r2SCAN meta-GGA gives CuScSnS3 (space group Cmc21) a minimum copper–sulfur bond distance d_min of 2.27 Å, a minimum scandium–sulfur bond distance d_min of 2.57 Å and a minimum tin–sulfur bond distance d_min of 2.64 Å.